With MACE-MPA-0 (machine-learned potential), we obtain for MnRuNiAl [F-43m, No. 216] a G_H of 73.00 GPa, a Young's modulus (Voigt–Reuss–Hill average) of 193.3 GPa, a C11 of 229.6 GPa, a C12 of 160.0 GPa, a C44 of 119.3 GPa and a Voigt-Reuss-Hill Poisson ratio ν_VRH of 0.324.

Calculations on a Mg-for-In substitution in SrScPt2In [I-4m2, No. 119] (1 out of 5) with DFT-r2SCAN yield a length of lattice vector a of 4.360 Å, a c lattice constant of 11.98 Å, an average distance from the impurity site to the 8 nearest atoms of 2.900 Å and an atomic volume change ΔΩ/Ω_0 of -0.415 %.